DFT results

At the hybrid DFT (HSE06) level, the hafnium–nitrogen complex (HfLa–NO) in A-La2O3 (in its lowest form at each charge) (remark: an unsure charge correction; its two charges lie on unlike sites or axes; not checked against measurements) shows a rate of change with pressure of E_T − E_V for the (+3/0) level of -13 meV/GPa and a pressure coefficient of E_C − ε(+3/0) of 18 meV/GPa.